DFT results

CoNi2Zn [R-3m] was studied in GGA-PBEsol, where its min. optical phonon freq. at Γ (imag. as negative) equals 101.5 cm-1.
Cu11Al [P-62m] was studied in EAM (force field), where its min. optical phonon freq. at Γ (imag. as negative) equals 82.01 cm-1.
Within SevenNet-l3i5 (machine-learned potential), tetragonal Ir$_4$Co [I4/m] is found to have a min. optical phonon freq. at Γ (imag. as negative) of 98.53 cm-1.
Within GGA-PBEsol, orthorhombic TaVB$_3$ [Cmcm] is found to have a min. optical phonon freq. at Γ (imag. as negative) of 135.3 cm-1.
Within GGA-PBEsol, tetragonal In$_4$AlP$_4$As [I$\bar{4}$m2] is found to have a min. optical phonon freq. at Γ (imag. as negative) of 46.40 cm-1.
CaMg3Cu3 [P63/m] was studied in GGA-PBEsol, where its min. optical phonon freq. at Γ (imag. as negative) equals 52.66 cm-1.
monoclinic Y$_2$Fe$_2$CSn$_2$ [C2/m] was studied in GGA-PBEsol, where its min. optical phonon freq. at Γ (imag. as negative) equals 84.19 cm-1.
Within GGA-PBEsol, orthorhombic AgBi$_3$O$_4$Br$_2$ [Amm2] is found to have a min. optical phonon freq. at Γ (imag. as negative) of 45.11 cm-1.
tetragonal Nb$_2$IrPd [P4/mmm] was studied in GGA-PBEsol, where its min. optical phonon freq. at Γ (imag. as negative) equals 102.3 cm-1.
Within MACE-MPA-0 (machine-learned potential), tetragonal MgTi$_2$Ir$_2$ [P4/mbm] is found to have a min. optical phonon freq. at Γ (imag. as negative) of 55.01 cm-1.
tetragonal Au$_3$AgCu$_2$ [P4/mmm] was studied in EAM (force field), where its min. optical phonon freq. at Γ (imag. as negative) equals 49.36 cm-1.
monoclinic Pt$_4$Ni$_5$ [C2/m] was studied in GGA-PBEsol, where its min. optical phonon freq. at Γ (imag. as negative) equals 76.19 cm-1.
orthorhombic VRh$_2$ [Pnma] was studied in PET-OMat-S (machine-learned potential), where its min. optical phonon freq. at Γ (imag. as negative) equals 79.75 cm-1.
tetragonal ZrCoPt$_2$ [I4/mmm] was studied in SevenNet-l3i5 (machine-learned potential), where its min. optical phonon freq. at Γ (imag. as negative) equals 100.5 cm-1.
Within GGA-PBEsol, monoclinic V$_8$AlGe$_2$ [C2/m] is found to have a min. optical phonon freq. at Γ (imag. as negative) of 141.4 cm-1.
rhombohedral Sn$_2$Si$_7$C [R3m] was studied in PET-OMAD-S (machine-learned potential), where its min. optical phonon freq. at Γ (imag. as negative) equals 40.58 cm-1.
tetragonal BaMgO$_2$ [P4/nmm] was studied in GGA-PBEsol, where its min. optical phonon freq. at Γ (imag. as negative) equals 80.34 cm-1.
hexagonal V$_4$AuSiC$_2$ [P$\bar{6}$m2] was studied in SevenNet-l3i5 (machine-learned potential), where its min. optical phonon freq. at Γ (imag. as negative) equals 51.33 cm-1.
Within SevenNet-0 (machine-learned potential), tetragonal Ta$_2$Co$_2$Al [P4/mbm] is found to have a min. optical phonon freq. at Γ (imag. as negative) of 53.39 cm-1.
monoclinic Sc$_8$RuCu$_2$ [C2/m] was studied in GGA-PBEsol, where its min. optical phonon freq. at Γ (imag. as negative) equals 71.20 cm-1.
Within MACE-MPA-0+D3(BJ) (machine-learned potential), trigonal Ca$_2$PbI$_6$ [P$\bar{3}$1m] is found to have a min. optical phonon freq. at Γ (imag. as negative) of 25.72 cm-1.
Within GGA-PBEsol, orthorhombic Ca$_3$LaGe$_2$ [Pmc2$_1$] is found to have a min. optical phonon freq. at Γ (imag. as negative) of 63.85 cm-1.
Within SevenNet-l3i5 (machine-learned potential), orthorhombic Gd$_2$ZrO$_5$ [Cmcm] is found to have a min. optical phonon freq. at Γ (imag. as negative) of 79.02 cm-1.
tetragonal Ta$_2$Mo [P4/nmm] was studied in EAM (force field), where its min. optical phonon freq. at Γ (imag. as negative) equals 75.12 cm-1.
Within GGA-PBEsol, hexagonal In$_3$AlO$_6$ [P$\bar{6}$m2] is found to have a min. optical phonon freq. at Γ (imag. as negative) of 77.21 cm-1.
monoclinic Cr$_4$Fe [C2/m] was studied in MEAM (force field), where its min. optical phonon freq. at Γ (imag. as negative) equals 135.3 cm-1.
Within PET-MAD-S 1.6 (machine-learned potential), tetragonal Sn$_5$As$_4$P [I4/mmm] is found to have a min. optical phonon freq. at Γ (imag. as negative) of -56.81 cm-1.
tetragonal TaAuAg [P4/nmm] was studied in GGA-PBEsol, where its min. optical phonon freq. at Γ (imag. as negative) equals 45.09 cm-1.
Hf5Fe4Cu [P4/mmm] was studied in GGA-PBEsol, where its min. optical phonon freq. at Γ (imag. as negative) equals 41.90 cm-1.
Within GGA-PBEsol, tetragonal MoFe$_2$Pt$_3$ [P4/mmm] is found to have a min. optical phonon freq. at Γ (imag. as negative) of 66.18 cm-1.
Within GGA-PBEsol, YMn4Si2 [#65] is found to have a min. optical phonon freq. at Γ (imag. as negative) of 158.7 cm-1.
Within MACE-MPA-0 (machine-learned potential), cubic Co$_3$Pd [Pm$\bar{3}$m] is found to have a min. optical phonon freq. at Γ (imag. as negative) of 92.26 cm-1.